First-principles data

tetragonal AuGaS2 (I-42d) by B1WC → calculated E_g (direct) 0.926 eV